Task: estimate the r2SCAN result for a (11$\bar{2}$1)-oriented Al1 Pt1 U1 surface (P$\bar{6}$2m) (top layer Al, then Pt and, on the other side, top layer 2 Pt, then 2 U).
Answer: averaged surface energy E$_{surf}$ 1.39 J/m2 and mean tensile surface stress τ (in-plane average) 1.5 N/m

Q: What does r²SCAN+rVV10 give for a (010)-oriented Cd3 Se1 Te2 surface (Cc) (top layer Cd$_2$TeSe, then Cd$_2$TeSe and, on the other side, top layer Cd, then Te)?
A: The averaged surface energy E$_{surf}$ is 0.39 J/m2 and the mean tensile surface stress τ (in-plane average) is 0.3 N/m.

Task: estimate the r2SCAN result for the (001) surface of CsMgCl3·6H2O (C2/c) (ending in half a plane of CsCl2 over H, pattern: 2 of 2 that end so).
Answer: averaged surface energy E$_{surf}$ 0.21 J/m2, energy of occupied surface states above the valence band maximum 0.78 eV and mean tensile surface stress τ (in-plane average) 0.3 N/m

Task: estimate the r²SCAN+rVV10 result for a (0001)-oriented Mo1 S4 Se4 W3 surface (P$\bar{6}$m2) (top layer S, then W, S, Se and Mo and, on the other side, top layer Se, then W).
Answer: averaged surface energy E$_{surf}$ 0.20 J/m2, E$_{cleav}$ 24.9 meV Å⁻² and mean tensile surface stress τ (in-plane average) 0.0 N/m

Task: estimate the r2SCAN result for the (111) surface of MgCu4Sn (F-43m) (ending in half a plane of Sn over Cu and, on the other side, ending in half a plane of Sn over 3 Cu).
Answer: averaged surface energy E$_{surf}$ 1.44 J/m2 and mean tensile surface stress τ (in-plane average) 0.9 N/m

Task: estimate the r2SCAN result for the (0001) surface of La3NiWO6S3 (P63/m) (ending in Ni over 3 O and, on the other side, ending in 3 O over La3WS3).
Answer: averaged surface energy E$_{surf}$ 1.08 J/m2 and mean tensile surface stress τ (in-plane average) -0.1 N/m

Task: estimate the r²SCAN+rVV10 result for the (100) surface of Bi4Sb3Te (Pm) (ending in SbTe0.5 (out of SbTe) over Bi and, on the other side, ending in 0.5 Te (out of SbTe) over 2 Bi).
Answer: averaged surface energy E$_{surf}$ 0.42 J/m2 and mean tensile surface stress τ (in-plane average) 1.0 N/m

Task: estimate the r2SCAN result for a (0001)-oriented O1 Zr4 surface (R$\bar{3}$) (top layer half a layer of O, then 3 Zr, O, 3 Zr and O and, on the other side, top layer half a layer of O, then 3 Zr and 3 Zr).
Answer: averaged surface energy E$_{surf}$ 1.82 J/m2 and mean tensile surface stress τ (in-plane average) 0.8 N/m